Q: What does PBEsol give for ZrAl2BaO6 (space group No. 123)?
A: The formation enthalpy is -2.97 eV/atom.

In experiments on GaN (P63mc), the band gap is 3.4 eV (2H).
Q: What does r2SCANh give for wurtzite GaN?
A: The calculated minimum vertical band gap is 3.073 eV.

Q: What does PBEsol give for Co2AuCu3Sn6 (space group P312)?
A: The formation enthalpy is -0.10 eV/atom.

Q: What does WC give for a 2D slab of VBiBr6 (+2% uniaxial strain along a shortest lattice vector)?
A: The magnetic moment is 0.25 μB/atom.